Task: estimate the MACE-MPA-0 (machine-learned potential) result for La$_2$Bi [I4/mmm] (+1.5% biaxial strain in the (001) plane).
Answer: strain energy E$_s$ 3.766 meV atom⁻¹ and average in-plane stress (σ$_{xx}$ + σ$_{yy}$)/2 (tensile > 0) 1.131 GPa

Q: What does PET-OMat-S+D3(BJ) (machine-learned potential) give for Li2AsPS6 [Cm] (+3% biaxial strain in the (100) plane)?
A: The strain energy E$_s$ is 4.686 meV atom⁻¹ and the average in-plane stress (σ$_{xx}$ + σ$_{yy}$)/2 (tensile > 0) is 1.203 GPa.

Task: estimate the PBE result for Ba$_2$SnPbO$_6$ [Fm$\bar{3}$m] (-1% biaxial strain in the (001) plane).
Answer: strain energy E$_s$ 2.729 meV atom⁻¹ and average in-plane stress (σ$_{xx}$ + σ$_{yy}$)/2 (tensile > 0) -2.628 GPa

Q: What does GFN1-xTB (tight binding) give for Bi2Se3 [Pnma] (-3% biaxial strain in the (010) plane)?
A: The strain energy E$_s$ is 14.22 meV atom⁻¹ and the average in-plane stress (σ$_{xx}$ + σ$_{yy}$)/2 (tensile > 0) is -3.082 GPa.

Task: estimate the PBE result for rhombohedral double perovskite Ba$_2$BiTaO$_6$ (+2% biaxial strain in the (0001) plane, other dimensions held).
Answer: strain energy E$_s$ 10.73 meV atom⁻¹ and average in-plane stress (σ$_{xx}$ + σ$_{yy}$)/2 (tensile > 0) 5.317 GPa

Task: estimate the Stillinger-Weber (force field) result for wurtzite CdS [P63mc] (+4.5% shear strain between [0001] and [1-100]).
Answer: strain energy E$_s$ 6.114 meV atom⁻¹ and shear stress 1.752 GPa

Q: What does GFN1-xTB (tight binding) give for CuPt-ordered In2PAs [R3m] (+0.5% uniaxial strain along [0001])?
A: The strain energy E$_s$ is 0.150 meV atom⁻¹ and the stress along the uniaxial loading direction (positive for tension) is 0.355 GPa.

Task: estimate the PBEsol result for cinnabar mercury telluride (-2.25% uniaxial strain along [1-100]).
Answer: strain energy E$_s$ 1.630 meV atom⁻¹ and stress along the uniaxial loading direction (positive for tension) -0.768 GPa

Task: estimate the GFN1-xTB (tight binding) result for PbSi$_5$C$_6$ [P3m1] (-1.2% biaxial strain in the (0001) plane).
Answer: strain energy E$_s$ 4.950 meV atom⁻¹ and average in-plane stress (σ$_{xx}$ + σ$_{yy}$)/2 (tensile > 0) -5.552 GPa

Task: estimate the PBEsol result for CdZnGa$_4$O$_8$ [F$\bar{4}$3m] (+1% uniaxial strain along [001]).
Answer: strain energy E$_s$ 0.292 meV atom⁻¹ and stress along the uniaxial loading direction (positive for tension) 1.004 GPa

Q: What does PBE give for stannite Ag$_2$ZnSnTe$_4$ (-4.5% uniaxial strain along [001], other dimensions held)?
A: The strain energy E$_s$ is 11.45 meV atom⁻¹ and the stress along the uniaxial loading direction (positive for tension) is -2.486 GPa.

Task: estimate the PET-OMat-S (machine-learned potential) result for perovskite-type rubidium niobate [Amm2] (+2.4% uniaxial strain along [001]).
Answer: strain energy E$_s$ 1.336 meV atom⁻¹ and stress along the uniaxial loading direction (positive for tension) 1.083 GPa

Task: estimate the LDA result for SnPbSi$_2$Ge$_4$ [I$\bar{4}$] (+1% biaxial strain in the (001) plane).
Answer: strain energy E$_s$ 1.782 meV atom⁻¹ and average in-plane stress (σ$_{xx}$ + σ$_{yy}$)/2 (tensile > 0) 1.173 GPa

Task: estimate the PBEsol result for In3GaS6 [R3] (+1.5% biaxial strain in the (0001) plane).
Answer: strain energy E$_s$ 4.248 meV atom⁻¹ and average in-plane stress (σ$_{xx}$ + σ$_{yy}$)/2 (tensile > 0) 2.319 GPa

Q: What does PET-OMat-S+D3(BJ) (machine-learned potential) give for Zr2N2S [P-3m1] (+2.4% biaxial strain in the (11-20) plane, other dimensions held)?
A: The strain energy E$_s$ is 17.84 meV atom⁻¹ and the average in-plane stress (σ$_{xx}$ + σ$_{yy}$)/2 (tensile > 0) is 7.880 GPa.

Q: What does SevenNet-l3i5 (machine-learned potential) give for Ca2SiCO6 [R32] (+2.4% biaxial strain in the (0001) plane)?
A: The strain energy E$_s$ is 7.042 meV atom⁻¹ and the average in-plane stress (σ$_{xx}$ + σ$_{yy}$)/2 (tensile > 0) is 3.411 GPa.

Q: What does LDA give for orthorhombic tin selenide [Pnma] (-1.6% biaxial strain in the (100) plane)?
A: The strain energy E$_s$ is 4.055 meV atom⁻¹ and the average in-plane stress (σ$_{xx}$ + σ$_{yy}$)/2 (tensile > 0) is -1.637 GPa.

Q: What does SevenNet-0 (machine-learned potential) give for CoAu$_2$Cu [C2/m] (+1% biaxial strain in the (100) plane)?
A: The strain energy E$_s$ is 1.801 meV atom⁻¹ and the average in-plane stress (σ$_{xx}$ + σ$_{yy}$)/2 (tensile > 0) is 1.818 GPa.

Q: What does PET-OMat-S (machine-learned potential) give for In$_2$GaAlN$_4$ [Cm] (+2.4% biaxial strain in the (001) plane)?
A: The strain energy E$_s$ is 12.05 meV atom⁻¹ and the average in-plane stress (σ$_{xx}$ + σ$_{yy}$)/2 (tensile > 0) is 5.834 GPa.

Q: What does MACE-MPA-0 (machine-learned potential) give for Sr$_2$RuNbO$_6$ [I4/m] (-0.5% biaxial strain in the (001) plane)?
A: The strain energy E$_s$ is 0.427 meV atom⁻¹ and the average in-plane stress (σ$_{xx}$ + σ$_{yy}$)/2 (tensile > 0) is -1.071 GPa.

Q: What does PET-OMat-S+D3(BJ) (machine-learned potential) give for alpha-cristobalite silica (+1.12% shear strain between [110] and [001])?
A: The strain energy E$_s$ is 0.396 meV atom⁻¹ and the shear stress is 0.791 GPa.

Task: estimate the PET-MAD-S 1.6 (machine-learned potential) result for Zn2AsBr [P3m1] (+1.5% biaxial strain in the (11-20) plane).
Answer: strain energy E$_s$ 1.956 meV atom⁻¹ and average in-plane stress (σ$_{xx}$ + σ$_{yy}$)/2 (tensile > 0) 0.781 GPa

Q: What does PET-MAD-S 1.6 (machine-learned potential) give for InGa$_2$Al$_2$P$_5$ [R3m] (-1.5% biaxial strain in the (11-20) plane)?
A: The strain energy E$_s$ is 4.829 meV atom⁻¹ and the average in-plane stress (σ$_{xx}$ + σ$_{yy}$)/2 (tensile > 0) is -2.482 GPa.

Task: estimate the MACE-MPA-0 (machine-learned potential) result for NiAgCu$_2$ [R3m] (-1% uniaxial strain along [0001]).
Answer: strain energy E$_s$ 0.717 meV atom⁻¹ and stress along the uniaxial loading direction (positive for tension) -1.720 GPa

Q: What does PBE+D3(BJ) give for MoSeTe [P6$_3$mc] (+1% biaxial strain in the (0001) plane, other dimensions held)?
A: The strain energy E$_s$ is 2.375 meV atom⁻¹ and the average in-plane stress (σ$_{xx}$ + σ$_{yy}$)/2 (tensile > 0) is 1.853 GPa.

Task: estimate the PET-OMat-S+D3(BJ) (machine-learned potential) result for WSSe [P$\bar{6}$m2] (+4.5% biaxial strain in the (0001) plane).
Answer: strain energy E$_s$ 55.49 meV atom⁻¹ and average in-plane stress (σ$_{xx}$ + σ$_{yy}$)/2 (tensile > 0) 9.888 GPa

Q: What does MACE-MPA-0 (machine-learned potential) give for Ga6P5As [Pmm2] (+1.6% biaxial strain in the (100) plane, other dimensions held)?
A: The strain energy E$_s$ is 6.306 meV atom⁻¹ and the average in-plane stress (σ$_{xx}$ + σ$_{yy}$)/2 (tensile > 0) is 2.871 GPa.

Task: estimate the PET-OMAD-S (machine-learned potential) result for ZrMo$_3$C$_2$N$_2$ [P$\bar{3}$m1] (+3% biaxial strain in the (11-20) plane).
Answer: strain energy E$_s$ 33.40 meV atom⁻¹ and average in-plane stress (σ$_{xx}$ + σ$_{yy}$)/2 (tensile > 0) 16.00 GPa

Task: estimate the EAM (force field) result for ordered W$_{0.6}$Mo$_{0.4}$ [Fmmm] (+1% biaxial strain in the (001) plane).
Answer: strain energy E$_s$ 4.966 meV atom⁻¹ and average in-plane stress (σ$_{xx}$ + σ$_{yy}$)/2 (tensile > 0) 4.940 GPa

Task: estimate the PET-OMAD-S (machine-learned potential) result for gallium arsenide (-1.5% uniaxial strain along [111]).
Answer: strain energy E$_s$ 1.884 meV atom⁻¹ and stress along the uniaxial loading direction (positive for tension) -1.781 GPa

Q: What does PET-OMat-S (machine-learned potential) give for ordered MoAs$_{0.75}$P$_{0.25}$ [C2] (+0.5% biaxial strain in the (100) plane)?
A: The strain energy E$_s$ is 0.873 meV atom⁻¹ and the average in-plane stress (σ$_{xx}$ + σ$_{yy}$)/2 (tensile > 0) is 1.775 GPa.

Task: estimate the PET-MAD-S 1.6 (machine-learned potential) result for Ga$_5$N$_2$P$_2$As [R3m] (+2% uniaxial strain along [0001], other dimensions held).
Answer: strain energy E$_s$ 4.367 meV atom⁻¹ and stress along the uniaxial loading direction (positive for tension) 4.100 GPa